Task: estimate the LDA result for ZrTaSnSe6 (P3m1, no. 156).
Answer: atomic volume 23 Å³ per atom

Task: estimate the vdW-DF2 result for CuIn2PSe2 (I-4m2, no. 119).
Answer: atomic volume 29 Å³ per atom